Calculated properties

According to MACE-MPA-0 (machine-learned potential), Mg5OTe4 (I-4m2) has a G_VRH of 13.84 GPa, an E_Hill of 37.18 GPa, an elastic tensor component C11 of 67.59 GPa, an elastic tensor component C12 of 28.72 GPa, an elastic tensor component C13 of 29.29 GPa and an elastic tensor component C33 of 49.21 GPa. According to PBEsol, CsAcSe2 (R-3m) has a mean clamped-ion dielectric constant of 5.098, a mean long-wavelength refractive index of 2.258 and a birefringence n_∥ − n_⊥ relative to the optic axis of -0.207. At the LDA level, Pb2SiGe3 (Cm) (at 4 GPa) shows a mean atomic volume of 24 Å³/atom. According to r2SCANh, CaMg3H4N4 (P2) has a calculated lowest direct bandgap of 3.520 eV. At the GW (G₀W₀@PBEsol) level, RbK3Zn2As2H2 (Pm) (-3.6% uniaxial strain along [001]) shows a calculated E_g of 2.4 eV. At the DD-r2SCANH level, GaAl5PAs5 (P3m1) (under biaxial strain of +1.2% in the (0001) plane) shows a calculated lowest direct bandgap of 2.191 eV. According to SevenNet-0+D3(BJ) (machine-learned potential), TlLiMg3O4 (Cm) (remark: without LO-TO splitting) has a highest phonon wavenumber at q = 0 (without LO–TO splitting) of 615 cm^-1. At the WC level, SrAuPtSi2 (I-4m2) shows a density of states N(E) averaged over approximately E_F ± 0.2 eV of 0.468 states/eV per atom. According to MACE-MPA-0 (machine-learned potential), Fe3GaPb2 (P6/mmm) has a bulk modulus B of 88 GPa. At the PBEsol level, Ta2W2CN3 (Pmm2) shows a wavenumber of the lowest-lying optical phonon at the Brillouin zone centre (negative if imaginary) of 131.0 cm^-1, an electron-phonon coupling constant λ of 0.529 and a conduction-electron mean free path at 300 K of 7.290 nm. At the PET-MAD-S 1.6 (machine-learned potential) level, ordered Ga0.8Al0.2As0.6Sb0.4 (R3m) shows a wavenumber of the lowest-lying optical phonon at the Brillouin zone centre (negative if imaginary) of 40.22 cm^-1. According to WC, BeZnTe2 (I-42d) has a calculated lowest direct bandgap of 2.192 eV. According to r²SCAN, zincblende MgSe (under biaxial strain of -1.5% in the (001) plane) has a wavenumber of the lowest-lying optical phonon at the Brillouin zone centre (negative if imaginary) of 274.1 cm^-1, a mean clamped-ion dielectric constant of 4.247, a mean long-wavelength refractive index of 2.061 and a birefringence n_∥ − n_⊥ relative to the optic axis of 0.006. In the lab, unstrained MgSe (phase not stated) shows a refractive index of 2.42 (at 589 nm). In the lab, unstrained MgSe (rock salt, Fm-3m) shows an electronic permittivity of 5.9. At the HLE17 level, Cs3InP2 (Ibam) (remark: doubtful) shows a hole effective mass (harmonic mean over directions) of 1.894 m_0. According to HSE06+D3(BJ), Cu2VS4 (P-42m) has a density of states N(E) averaged over approximately E_F ± 0.2 eV of 0.592 states/eV per atom. According to HSE06, ZrWMo2Si8 (P4/mmm) (remark: without LO-TO splitting) has a highest phonon wavenumber at q = 0 (without LO–TO splitting) of 450 cm^-1.